DFT results

At the r2SCAN level, K₂Sc₂HfS₆ (C2/m) shows an effective mass of electrons of 0.81 m_0.